DFT results

vdW-DF-cx gives tetragonal As2 Hf1 Sn2 Zr1 (space group P4mm, tetragonal) a density of states within about 0.2 eV of the Fermi energy of 0.437 states/eV per atom.
r²SCAN+rVV10 gives cubic Mn4 Os1 Ta1 (space group F-43m, cubic) a density of states within about 0.2 eV of the Fermi energy of 0.872 states/eV per atom.
HSE06 gives rhombohedral C1 Cu2 V2 (space group R-3m, rhombohedral) (on the lattice of V2Pd2C) a density of states within about 0.2 eV of the Fermi energy of 0.579 states/eV per atom.
HSE06 predicts that monoclinic C3 Pb1 Si3 Sn1 (space group Pm, monoclinic) (-2% biaxial strain in the (001) plane) has a density of states within about 0.2 eV of the Fermi energy of 0.253 states/eV per atom, a strain-induced change in total energy of 10.83 meV per atom and a mean in-plane stress (negative in compression) of -4.781 GPa.
PBEsol gives Cr3Si-type Ti3Pt (+1.5% shear strain between [001] and [110]) a density of states within about 0.2 eV of the Fermi energy of 1.215 states/eV per atom, a strain-induced change in total energy of 0.555 meV per atom and a shear stress component of 0.828 GPa.
HISS gives Cu3Ti-type Cu3Sn (-3.6% biaxial strain in the (010) plane) a density of states within about 0.2 eV of the Fermi energy of 0.186 states/eV per atom and a mean in-plane stress (negative in compression) of -4.560 GPa.
HSE06 predicts that TiPdGe (space group P-62m) has a density of states within about 0.2 eV of the Fermi energy of 0.234 states/eV per atom.
LDA gives tetragonal Al4 Ir5 Mo1 (space group P4/mmm, tetragonal) a density of states within about 0.2 eV of the Fermi energy of 0.326 states/eV per atom.
HSE06 gives hexagonal Ga1 Ge1 La2 Si2 (space group P-6m2, hexagonal) a density of states within about 0.2 eV of the Fermi energy of 0.533 states/eV per atom.
r²SCAN+SOC predicts that tetragonal N2 Ti2 V1 W1 (space group P4mm, tetragonal) (on the lattice of Ti2TaWN2) has a density of states within about 0.2 eV of the Fermi energy of 0.677 states/eV per atom.
r²SCAN predicts that monoclinic Si2 Y1 Zn2 (space group C2/m, monoclinic) has a density of states within about 0.2 eV of the Fermi energy of 0.321 states/eV per atom, a directionally averaged bare plasma frequency of 5.843 eV and a product of resistivity and electron mean free path, averaged over directions of 12.84 10⁻¹⁶ Ω m².
PBEsol predicts that tetragonal As1 Ir1 La1 (space group I4_1md, tetragonal) (-1% biaxial strain in the (100) plane) has a density of states within about 0.2 eV of the Fermi energy of 0.591 states/eV per atom, a strain-induced change in total energy of 2.443 meV per atom and a mean in-plane stress (negative in compression) of -1.787 GPa.